Calculated properties

Within DFT-LDA, Mg3Pt3Cu2 (Immm) (remark: doubtful: it includes the strain energy of another functional's geometry) is found to have a ΔEf of -0.5 eV atom⁻¹.